We ran HSE06 on B<sub>4</sub>PAsSb<sub>2</sub> [R3m, no. 160] (remark: without LO-TO splitting) and found that its highest zone-center phonon frequency is 779 cm-1.